Simulation summary

compound  symmetry  functional  distance to the next valence band [eV]
K₅Mo₄O₁₄F  C2/c, #15  r2SCAN meta-GGA  0.00
Fr₂ZnGe  Cmcm, #63  r2SCAN meta-GGA  0.86
AuNb(PO₄)₂  C2/m, #12  r2SCAN meta-GGA  0.00
HfS₂ (hafnium disulfide)  Fd3̄m, #227  r2SCAN meta-GGA  0.00
AlTaO₄ (aluminum tantalate)  Cmmm, #65  r2SCAN meta-GGA  0.42
C₁₀H₁₆ClCuN₄S₂  C2/c, #15  r2SCAN+rVV10  0.00
C₁₇H₁₀ClF₄N₃  P1̄, #2  r2SCAN+rVV10  0.17
RbNaTeF₆  P312, #149  r2SCAN meta-GGA  2.76
MgAl₂Si₆O₁₆  P1, #1  r2SCAN meta-GGA  0.03
beta-erbium disilicate  -  r2SCAN meta-GGA  0.07
MgZn7Se8  F-43m  r2SCAN meta-GGA  0.00
Sr₄V₂O₄(Se₂O₅)(SeO₃)₄  Fdd2, #43  r2SCAN meta-GGA  0.00